Q: What does DFT-r2SCAN give for PdAgSe3 in C2/m?
A: The width of the hyperbolic region is 0.12 eV and the mean imaginary part of the interband dielectric function from 800 to 2500 nm is 23.

Q: What does DFT-r2SCAN give for Al6PtY2 in P-3m1?
A: The width of the hyperbolic region is 0.00 eV and the mean imaginary part of the interband dielectric function from 800 to 2500 nm is 40.

Task: estimate the DFT-r2SCAN result for PtLu in Pnma.
Answer: width of the hyperbolic region 0.00 eV and mean imaginary part of the interband dielectric function from 800 to 2500 nm 34

Task: estimate the DFT-r2SCAN result for SnAu2Rb2 in C2/c.
Answer: width of the hyperbolic region 0.00 eV and mean imaginary part of the interband dielectric function from 800 to 2500 nm 24

Q: What does DFT-r2SCAN give for VNbTi in P4/nmm?
A: The width of the hyperbolic region is 0.00 eV and the mean imaginary part of the interband dielectric function from 800 to 2500 nm is 58.

Q: What does DFT-r2SCAN give for Al8Cu4Yb in I4/mmm?
A: The width of the hyperbolic region is 0.00 eV and the mean imaginary part of the interband dielectric function from 800 to 2500 nm is 55.

Task: estimate the DFT-r2SCAN result for YLa2 in P-3m1.
Answer: width of the hyperbolic region 0.00 eV and mean imaginary part of the interband dielectric function from 800 to 2500 nm 39

Task: estimate the DFT-r2SCAN result for CaPt3As in P4/nmm.
Answer: width of the hyperbolic region 0.00 eV and mean imaginary part of the interband dielectric function from 800 to 2500 nm 30

Task: estimate the DFT-r2SCAN result for Zn7Au2 in P-3m1.
Answer: width of the hyperbolic region 0.00 eV and mean imaginary part of the interband dielectric function from 800 to 2500 nm 34

Task: estimate the DFT-r2SCAN result for SrCa2Zn2In2 in R-3m.
Answer: width of the hyperbolic region 0.00 eV and mean imaginary part of the interband dielectric function from 800 to 2500 nm 19

Q: What does DFT-r2SCAN give for Zn5IrTi6 in Cmmm?
A: The width of the hyperbolic region is 0.00 eV and the mean imaginary part of the interband dielectric function from 800 to 2500 nm is 38.

Task: estimate the DFT-r2SCAN result for Ni15Ti4Sb in P4/mmm.
Answer: width of the hyperbolic region 0.00 eV and mean imaginary part of the interband dielectric function from 800 to 2500 nm 43